Calculated properties

Task: estimate the PBEsol (partly with r2SCAN force constants) + T-matrix and Boltzmann transport result for antimony at a substitutional site (Sb_{Si}) in diamond cubic silicon (charge +1, defect conc. 1E20 cm-3, w/o free-carrier scattering) (remark: the same calculation in r2SCAN missed its lab check on dopants that give free carriers).
Answer: mean phonon-defect scattering rate at 1 THz (mass perturbation only) 0.45 ns⁻¹, mean phonon-defect scattering rate at 1.5 THz (mass perturbation only) 3.4 ns⁻¹, mean phonon-defect scattering rate at 2 THz (mass perturbation only) 24 ns⁻¹, mean phonon-defect scattering rate at 3 THz (mass perturbation only) 150 ns⁻¹, mean phonon-defect scattering rate at 4 THz (mass perturbation only) 53 ns⁻¹ and mean phonon-defect scattering rate at 6 THz (mass perturbation only) 50 ns⁻¹

Task: estimate the HSE06 (partly with r2SCAN force constants) + T-matrix and Boltzmann transport result for V on Si's site in zinc-blende GeSi [F-43m] (ordered model, charge -1, 2 unpaired electrons, no free-carrier scattering, 1e20 defects/cm³) (remark: the same calculation in r2SCAN missed its lab check on dopants that give free carriers; leaves out scattering by the defect's spin or reorientation; from a small supercell, whose images affect the defect strongly; the real, disordered material conducts heat much less well).
Answer: mean phonon-defect scattering rate at 0.5 THz (mass perturbation only) 0.00094 ns⁻¹, mean phonon-defect scattering rate at 1 THz (mass perturbation only) 0.016 ns⁻¹, mean phonon-defect scattering rate at 1.5 THz (mass perturbation only) 0.10 ns⁻¹, mean phonon-defect scattering rate at 2 THz (mass perturbation only) 0.46 ns⁻¹, mean phonon-defect scattering rate at 3 THz (mass perturbation only) 5.9 ns⁻¹ and mean phonon-defect scattering rate at 4 THz (mass perturbation only) 4.0 ns⁻¹

Q: What does HSE06 (partly with r2SCAN force constants) + T-matrix and Boltzmann transport give for a zirconium dopant on a carbon site (Zr_{C}) in 4H-silicon carbide (4H crystal with 1E20 cm-3 defects of charge +1 and spin 2S = 1, Zr sitting off the k-type C lattice site, carrier-phonon scattering omitted) (remark: the same calculation in r2SCAN missed its lab check on dopants that give free carriers; leaves out scattering by the defect's spin or reorientation; from a small supercell, whose images affect the defect strongly)?
A: The mean phonon-defect scattering rate at 2 THz (mass perturbation only) is 0.69 ns⁻¹, the mean phonon-defect scattering rate at 3 THz (mass perturbation only) is 4.8 ns⁻¹, the mean phonon-defect scattering rate at 4 THz (mass perturbation only) is 26 ns⁻¹, the mean phonon-defect scattering rate at 6 THz (mass perturbation only) is 340 ns⁻¹, the mean phonon-defect scattering rate at 8 THz (mass perturbation only) is 96 ns⁻¹ and the mean phonon-defect scattering rate at 12 THz (mass perturbation only) is 70 ns⁻¹.

Task: estimate the HSE06 (partly with r2SCAN force constants) + T-matrix and Boltzmann transport result for a vanadium dopant on an aluminum site in wurtzite aluminum nitride (charge q = 0, 2S = 2, n_def = 1×10²⁰ cm⁻³) (remark: the same calculation in r2SCAN missed its lab check; leaves out scattering by the defect's spin or reorientation).
Answer: mean phonon-defect scattering rate at 2 THz (mass perturbation only) 0.10 ns⁻¹, mean phonon-defect scattering rate at 3 THz (mass perturbation only) 0.59 ns⁻¹, mean phonon-defect scattering rate at 4 THz (mass perturbation only) 2.4 ns⁻¹, mean phonon-defect scattering rate at 6 THz (mass perturbation only) 32 ns⁻¹, mean phonon-defect scattering rate at 8 THz (mass perturbation only) 46 ns⁻¹ and mean phonon-defect scattering rate at 12 THz (mass perturbation only) 36 ns⁻¹

Q: What does HSE06 (partly with r2SCAN force constants) + T-matrix and Boltzmann transport give for a sulfur dopant on an arsenic site (S_{As}) in zinc-blende gallium arsenide (charge +1, defect conc. 1E20 cm-3, w/o free-carrier scattering) (remark: the same calculation in r2SCAN missed its lab check on dopants that give free carriers)?
A: The mean phonon-defect scattering rate at 0.5 THz (mass perturbation only) is 0.0038 ns⁻¹, the mean phonon-defect scattering rate at 1 THz (mass perturbation only) is 0.066 ns⁻¹, the mean phonon-defect scattering rate at 1.5 THz (mass perturbation only) is 0.40 ns⁻¹, the mean phonon-defect scattering rate at 2 THz (mass perturbation only) is 2.3 ns⁻¹, the mean phonon-defect scattering rate at 3 THz (mass perturbation only) is 10 ns⁻¹ and the mean phonon-defect scattering rate at 4 THz (mass perturbation only) is 3.1 ns⁻¹.

Q: What does HSE06 (partly with r2SCAN force constants) + T-matrix and Boltzmann transport give for an indium dopant on a beryllium site (In_{Be}) in wurtzite beryllium oxide [P63mc] (charge +1, defect conc. 1E20 cm-3, w/o free-carrier scattering) (remark: the same calculation in r2SCAN missed its lab check on dopants that give free carriers; from a small supercell, whose images affect the defect strongly)?
A: The mean phonon-defect scattering rate at 3 THz (mass perturbation only) is 19 ns⁻¹, the mean phonon-defect scattering rate at 4 THz (mass perturbation only) is 260 ns⁻¹, the mean phonon-defect scattering rate at 6 THz (mass perturbation only) is 160 ns⁻¹, the mean phonon-defect scattering rate at 8 THz (mass perturbation only) is 62 ns⁻¹, the mean phonon-defect scattering rate at 12 THz (mass perturbation only) is 49 ns⁻¹ and the mean phonon-defect scattering rate at 16 THz (mass perturbation only) is 69 ns⁻¹.

Task: estimate the HSE06 (partly with r2SCAN force constants) + T-matrix and Boltzmann transport result for a titanium dopant on a silicon site (Ti_{Si}) in β-silicon nitride (neutral charge state, defect density 1×10²⁰ cm⁻³) (remark: the same calculation in r2SCAN missed its lab check; this method makes the pure crystal's conductivity far too high).
Answer: mean phonon-defect scattering rate at 2 THz (mass perturbation only) 0.067 ns⁻¹, mean phonon-defect scattering rate at 3 THz (mass perturbation only) 0.50 ns⁻¹, mean phonon-defect scattering rate at 4 THz (mass perturbation only) 1.4 ns⁻¹, mean phonon-defect scattering rate at 6 THz (mass perturbation only) 12 ns⁻¹, mean phonon-defect scattering rate at 8 THz (mass perturbation only) 27 ns⁻¹ and mean phonon-defect scattering rate at 12 THz (mass perturbation only) 23 ns⁻¹

Q: What does HSE06 (partly with r2SCAN force constants) + T-matrix and Boltzmann transport give for a sulfur dopant on an oxygen site (S_{O}) in β-gallium oxide (3-fold O site (2 Ga_oct neighbors), q = 0, n_def = 1e20 cm⁻³) (remark: the same calculation in r2SCAN missed its lab check)?
A: The mean phonon-defect scattering rate at 1.5 THz (mass perturbation only) is 0.021 ns⁻¹, the mean phonon-defect scattering rate at 2 THz (mass perturbation only) is 0.076 ns⁻¹, the mean phonon-defect scattering rate at 3 THz (mass perturbation only) is 0.31 ns⁻¹, the mean phonon-defect scattering rate at 4 THz (mass perturbation only) is 2.4 ns⁻¹ and the mean phonon-defect scattering rate at 6 THz (mass perturbation only) is 13 ns⁻¹.

Q: What does HSE06 (partly with r2SCAN force constants) + T-matrix and Boltzmann transport give for an yttrium dopant on an indium site (Y_{In}) in rhombohedral indium gallium zinc oxide [R3m] (ordered model, charge q = 0, n_def = 1×10²⁰ cm⁻³) (remark: the same calculation in r2SCAN missed its lab check; the real, disordered material conducts heat much less well)?
A: The mean phonon-defect scattering rate at 0.5 THz (mass perturbation only) is 0.00073 ns⁻¹, the mean phonon-defect scattering rate at 1 THz (mass perturbation only) is 0.011 ns⁻¹, the mean phonon-defect scattering rate at 1.5 THz (mass perturbation only) is 0.064 ns⁻¹, the mean phonon-defect scattering rate at 2 THz (mass perturbation only) is 0.19 ns⁻¹, the mean phonon-defect scattering rate at 3 THz (mass perturbation only) is 9.8 ns⁻¹ and the mean phonon-defect scattering rate at 4 THz (mass perturbation only) is 4.4 ns⁻¹.

Q: What does HSE06 (partly with r2SCAN force constants) + T-matrix and Boltzmann transport give for a molybdenum dopant on an aluminum site (Mo_{Al}) in α-alumina [R-3c] (charge +3, defect conc. 1E20 cm-3, w/o free-carrier scattering) (remark: the same calculation in r2SCAN missed its lab check on dopants that give free carriers)?
A: The mean phonon-defect scattering rate at 2 THz (mass perturbation only) is 0.61 ns⁻¹, the mean phonon-defect scattering rate at 3 THz (mass perturbation only) is 4.7 ns⁻¹, the mean phonon-defect scattering rate at 4 THz (mass perturbation only) is 32 ns⁻¹, the mean phonon-defect scattering rate at 6 THz (mass perturbation only) is 190 ns⁻¹, the mean phonon-defect scattering rate at 8 THz (mass perturbation only) is 80 ns⁻¹ and the mean phonon-defect scattering rate at 12 THz (mass perturbation only) is 41 ns⁻¹.

Task: estimate the HSE06 (partly with r2SCAN force constants) + T-matrix and Boltzmann transport result for Ni on B's site in cubic BAs [F-43m] (charge -1, 2 unpaired electrons, no free-carrier scattering, 1e20 defects/cm³) (remark: the same calculation in r2SCAN missed its lab check on dopants that give free carriers; leaves out scattering by the defect's spin or reorientation; from a small supercell, whose images affect the defect strongly; rough, as an atom is too loosely held to be harmonic).
Answer: mean phonon-defect scattering rate at 1.5 THz (mass perturbation only) 0.097 ns⁻¹, mean phonon-defect scattering rate at 2 THz (mass perturbation only) 0.34 ns⁻¹, mean phonon-defect scattering rate at 3 THz (mass perturbation only) 2.7 ns⁻¹, mean phonon-defect scattering rate at 4 THz (mass perturbation only) 19 ns⁻¹, mean phonon-defect scattering rate at 6 THz (mass perturbation only) 19 ns⁻¹ and mean phonon-defect scattering rate at 8 THz (mass perturbation only) 8.4 ns⁻¹

Task: estimate the PBEsol (partly with r2SCAN force constants) + T-matrix and Boltzmann transport result for a gold dopant on a zinc site (Au_{Zn}) in wurtzite zinc oxide [P63mc] (charge state -1, off-center Au, free-carrier scattering neglected, defect concentration 1×10²⁰ cm⁻³) (remark: the same calculation in r2SCAN missed its lab check on dopants that give free carriers; the longest shear waves are probably too slow).
Answer: mean phonon-defect scattering rate at 0.5 THz (mass perturbation only) 0.056 ns⁻¹ and mean phonon-defect scattering rate at 1 THz (mass perturbation only) 1.2 ns⁻¹

Task: estimate the r2SCAN + T-matrix and Boltzmann transport result for Zr on B's site in BN [F-43m] (charge +1, no free-carrier scattering, 1e20 defects/cm³) (remark: this method missed its lab check on dopants that give free carriers).
Answer: mean phonon-defect scattering rate at 3 THz (mass perturbation only) 1.3 ns⁻¹, mean phonon-defect scattering rate at 4 THz (mass perturbation only) 5.6 ns⁻¹, mean phonon-defect scattering rate at 6 THz (mass perturbation only) 110 ns⁻¹, mean phonon-defect scattering rate at 8 THz (mass perturbation only) 580 ns⁻¹, mean phonon-defect scattering rate at 12 THz (mass perturbation only) 81 ns⁻¹ and mean phonon-defect scattering rate at 16 THz (mass perturbation only) 60 ns⁻¹

Q: What does PBEsol (partly with r2SCAN force constants) + T-matrix and Boltzmann transport give for K on Ga's site in wurtzite GaN [P63mc] (charge -2, no free-carrier scattering, 1e20 defects/cm³) (remark: the same calculation in r2SCAN missed its lab check on dopants that give free carriers)?
A: The mean phonon-defect scattering rate at 1 THz (mass perturbation only) is 0.0092 ns⁻¹, the mean phonon-defect scattering rate at 1.5 THz (mass perturbation only) is 0.046 ns⁻¹, the mean phonon-defect scattering rate at 2 THz (mass perturbation only) is 0.15 ns⁻¹, the mean phonon-defect scattering rate at 3 THz (mass perturbation only) is 0.79 ns⁻¹, the mean phonon-defect scattering rate at 4 THz (mass perturbation only) is 3.5 ns⁻¹ and the mean phonon-defect scattering rate at 6 THz (mass perturbation only) is 26 ns⁻¹.

Q: What does HSE06 (partly with r2SCAN force constants) + T-matrix and Boltzmann transport give for a tungsten dopant on an indium site (W_{In}) in zinc-blende indium phosphide (defect charge +1, spin moment 2 μ_B, concentration 1·10²⁰ cm⁻³, neglecting scattering by free electrons and holes) (remark: the same calculation in r2SCAN missed its lab check on dopants that give free carriers; leaves out scattering by the defect's spin or reorientation)?
A: The mean phonon-defect scattering rate at 0.5 THz (mass perturbation only) is 0.018 ns⁻¹, the mean phonon-defect scattering rate at 1 THz (mass perturbation only) is 0.50 ns⁻¹, the mean phonon-defect scattering rate at 1.5 THz (mass perturbation only) is 10 ns⁻¹, the mean phonon-defect scattering rate at 2 THz (mass perturbation only) is 25 ns⁻¹ and the mean phonon-defect scattering rate at 3 THz (mass perturbation only) is 12 ns⁻¹.

Q: What does HSE06 (partly with r2SCAN force constants) + T-matrix and Boltzmann transport give for Pt on C's site in C [Fd-3m] (charge +1, 1 unpaired electron, no free-carrier scattering, 1e20 defects/cm³) (remark: the same calculation in r2SCAN missed its lab check on dopants that give free carriers; leaves out scattering by the defect's spin or reorientation; rough, as its electronic state depends on the k-points; the force constants are rough)?
A: The mean phonon-defect scattering rate at 4 THz (mass perturbation only) is 30 ns⁻¹, the mean phonon-defect scattering rate at 6 THz (mass perturbation only) is 1600 ns⁻¹, the mean phonon-defect scattering rate at 8 THz (mass perturbation only) is 230 ns⁻¹, the mean phonon-defect scattering rate at 12 THz (mass perturbation only) is 76 ns⁻¹, the mean phonon-defect scattering rate at 16 THz (mass perturbation only) is 55 ns⁻¹ and the mean phonon-defect scattering rate at 24 THz (mass perturbation only) is 75 ns⁻¹.